Simulation summary

With DFT-PBEsol, we obtain for the (100) surface of Pd2In3 (P4/mbm) (7.3 Å film) a surface formation energy of 1.05 J m-2. Calculations on Co2Cu2Ag3Al (P4mm) with MACE-MPA-0 (machine-learned potential) yield a cell volume per atom of 14.1 Å^3/atom.